Computed values

crystal & space group & method & result \\
\hline
InCu2Ba2 & Immm, orthorhombic & r2SCAN & formation energy -0.16 eV/atom \\
NaP3 & R-3m, rhombohedral & PBEsol & lowest optical phonon at the zone centre (negative if imaginary) 53.25 cm⁻¹ \\